{"compound": "AgLiSe", "space_group": "P1", "method": "r2SCAN", "volumetric mass density [g/cm^3]": 5.43, "E_hull (compound itself excluded from the hull) [meV per atom]": 13, "atomisation energy per atom [eV/atom]": 3.09}
{"compound": "Zr6N6I3Cl5", "space_group": "P1", "method": "r2SCAN+rVV10", "volumetric mass density [g/cm^3]": 4.41, "E_hull (compound itself excluded from the hull) [meV per atom]": 31, "atomisation energy per atom [eV/atom]": 5.65}
{"compound": "CaYNi4", "space_group": "F-43m", "method": "r2SCAN", "volumetric mass density [g/cm^3]": 6.71, "E_hull (compound itself excluded from the hull) [meV per atom]": 26, "atomisation energy per atom [eV/atom]": 4.38, "electronic DOS g(EF) [per eV per atom]": 0.96}
{"compound": "PbMn19O20", "space_group": "I-4", "method": "r2SCAN+U", "volumetric mass density [g/cm^3]": 4.83, "E_hull (compound itself excluded from the hull) [meV per atom]": 26}
{"compound": "LiFe2F6", "space_group": "I212121", "method": "r2SCAN+U", "volumetric mass density [g/cm^3]": 2.81, "E_hull (compound itself excluded from the hull) [meV per atom]": 118}
{"compound": "BeCoSi", "space_group": "Cmcm", "method": "r2SCAN", "volumetric mass density [g/cm^3]": 5.42, "atomisation energy per atom [eV/atom]": 4.69, "electronic DOS g(EF) [per eV per atom]": 0.39}
{"compound": "Ru4Nb5Zr", "space_group": "P2/m", "system": "NM calculation", "method": "r2SCAN", "volumetric mass density [g/cm^3]": 9.70, "atomisation energy per atom [eV/atom]": 6.65, "electronic DOS g(EF) [per eV per atom]": 0.494}
{"compound": "PtNiCo4", "space_group": "Amm2", "method": "r2SCAN", "volumetric mass density [g/cm^3]": 11.74, "atomisation energy per atom [eV/atom]": 4.92, "electronic DOS g(EF) [per eV per atom]": 0.552}
{"compound": "NbFe4Al5", "space_group": "C2/m", "method": "r2SCAN", "volumetric mass density [g/cm^3]": 5.95, "E_hull (compound itself excluded from the hull) [meV per atom]": 117, "atomisation energy per atom [eV/atom]": 4.52}
{"compound": "Rh6Ru4Li5Si5", "space_group": "I4/mmm", "method": "PBE", "volumetric mass density [g/cm^3]": 8.16, "E_hull (compound itself excluded from the hull) [meV per atom]": 6, "atomisation energy per atom [eV/atom]": 5.24, "electronic DOS g(EF) [per eV per atom]": 0.62}
{"compound": "Cu2SnBr6", "space_group": "P-1", "method": "r2SCAN+rVV10", "volumetric mass density [g/cm^3]": 5.04, "atomisation energy per atom [eV/atom]": 2.84}
{"compound": "CsCl-type MnHg", "space_group": "Pm-3m", "method": "r2SCAN", "volumetric mass density [g/cm^3]": 11.62, "E_hull (compound itself excluded from the hull) [meV per atom]": 41, "atomisation energy per atom [eV/atom]": 1.80, "electronic DOS g(EF) [per eV per atom]": 0.46}
{"compound": "VCdTlO4", "space_group": "Cm", "method": "r2SCAN", "volumetric mass density [g/cm^3]": 5.34, "atomisation energy per atom [eV/atom]": 4.60}
{"compound": "α-TiNI", "space_group": "Pmmn", "method": "r2SCAN", "volumetric mass density [g/cm^3]": 4.82}
{"compound": "Ca7MgN", "space_group": "F-43m", "method": "r2SCAN+rVV10", "volumetric mass density [g/cm^3]": 1.79, "atomisation energy per atom [eV/atom]": 2.74}
{"compound": "SrGe2", "space_group": "Cmmm", "method": "r2SCAN", "volumetric mass density [g/cm^3]": 5.05, "E_hull (compound itself excluded from the hull) [meV per atom]": 84, "atomisation energy per atom [eV/atom]": 3.67, "electronic DOS g(EF) [per eV per atom]": 0.37}